Simulation summary

Crystal, System, Theory, Remark, Change in adsorption energy from the clean surface (positive if weaker) [eV]
MoO₂I₂ on the (321) surface of molybdenum precovered with 12.6 NH species per nm², periodic surface cell of 1.11 square nanometres, rev-vdW-DF2, this method missed its lab check on clean surfaces; it may split as it lands; the clean surface was searched harder than the layer, 3.00